| crystal | space group | case | method | remark | result |
|---|---|---|---|---|---|
| ZrN | Fm-3m | F migration by the interstitial mechanism, rock-salt | r2SCAN | - | migration barrier in all three dimensions 1.77 eV |
| rutile magnesium difluoride | - | Mg(i) | r2SCAN with HSE06 band edges | further charges may be stable | ε(2+/0) − Ev 8.18 eV; Ec − ε(2+/0) 1.29 eV |